Computed values

crystal  space group  theory  result  observed
Ba2SrPbSn4O12  I4/mmm  r2SCAN meta-GGA  ρ_calc 7.421 g/cm3; mean nearest-neighbour distance 2.215 angstrom; unit cell dimension a 5.806 angstrom; lattice constant c 16.41 angstrom; avg. distance from Pb to its 12 NNs 2.892 angstrom; avg. distance from Sr to its 12 NNs 2.878 angstrom  -
SbAs4P3  R3m  DFT (PBEsol)  ρ_calc 5.158 g/cm3; mean nearest-neighbour distance 2.466 angstrom; unit cell dimension a 7.499 angstrom; lattice constant c 10.20 angstrom; avg. distance from P to its 3 NNs 2.453 angstrom; avg. distance from Sb to its 3 NNs 2.659 angstrom  -
Ga6BiPO14  R3m  DFT (PBE)  ρ_calc 5.484 g/cm3; mean nearest-neighbour distance 1.829 angstrom; unit cell dimension a 8.300 angstrom; lattice constant c 13.43 angstrom; avg. distance from P to its 4 NNs 1.558 angstrom; avg. distance from Bi to its 4 NNs 2.005 angstrom  -
GeC3  P-4m2  DFT (PBEsol)  ρ_calc 5.267 g/cm3; mean nearest-neighbour distance 1.717 angstrom; avg. distance from C to its 4 NNs 1.738 angstrom; avg. distance from Ge to its 4 NNs 1.912 angstrom  -
ZrSiC2  Pmc21  DFT (PBE)  ρ_calc 4.574 g/cm3; mean nearest-neighbour distance 1.960 angstrom; avg. distance from Si to its 4 NNs 1.923 angstrom; avg. distance from Zr to its 4 NNs 2.213 angstrom  -
AuPTeI  Pmc2_1  DFT (PBEsol)  ρ_calc 7.464 g/cm3; mean nearest-neighbour distance 2.642 angstrom; unit cell dimension a 3.888 angstrom; lattice parameter b 4.385 angstrom; lattice constant c 12.59 angstrom; avg. distance from Te to its 3 NNs 2.623 angstrom  -
trigonal LiNbO3  -  DFT (PBE)  ρ_calc 4.506 g/cm3; mean nearest-neighbour distance 1.924 angstrom; unit cell dimension a 5.190 angstrom; lattice constant c 14.02 angstrom; avg. distance from Nb to its 6 NNs 2.022 angstrom  density 4.64 g/cm³ (trigonal 3m, single crystal), a = 5.147, c = 13.856 Å (trigonal R3c, 298 K)
Al3InN4  P-43m  DFT (PBE)  ρ_calc 4.416 g/cm3; mean nearest-neighbour distance 1.953 angstrom; unit cell dimension a 4.558 angstrom; avg. distance from In to its 4 NNs 2.129 angstrom; avg. distance from Al to its 4 NNs 1.927 angstrom  -